Task: estimate the r²SCAN ΔSCF on r²SCAN+rVV10 geometries result for a surface In atom (bonded to 4 O, and to O of the adsorbate; 0.7 Å below the adsorbate-free surface's top heavy atom) beside the adsorbed product of the step O-In(acac)2* + H2O → O-In(OH)(acac)* + Hacac (earlier: In(acac)3 binds at O-H and loses acac as Hacac) on amorphous InGaZnO4 with 6.9 OH per nm² (coverage 0.86 per nm²) (remark: its lab check passed, but had no case like this; one small patch, and a learned potential made the glass; the surface is metastable, as it has a lower form; its calibration, in a metal, may not carry over; the product may have lower forms).
Answer: BE(In 3d5/2) relative to E_vac of the surface prior to adsorption (single-line experimental calibration) 449.02 eV

Q: What does PBEsol ΔSCF on r²SCAN+rVV10 geometries give for an In atom (bonded to 3 C, and to O of the surface) of intact adsorbed InMe3 on pristine (001) facet of m-HfO2 (adsorbed at an areal density of 0.95/nm²) (remark: its lab check passed, but had no case like this; the surface is metastable, as it has a lower form; its calibration, in a metal, may not carry over)?
A: The BE(In 3d5/2) relative to E_vac of the surface prior to adsorption (single-line experimental calibration) is 450.12 eV.